Simulation summary

We ran DFT-PBE on ScGaP2O8 (space group P-4, no. 81) (remark: doubtful: it includes the strain energy of another functional's geometry) and found that its energy relative to the composition-weighted average of ScPO4 and GaPO4 in their I-4 forms is 13.10 meV atom⁻¹.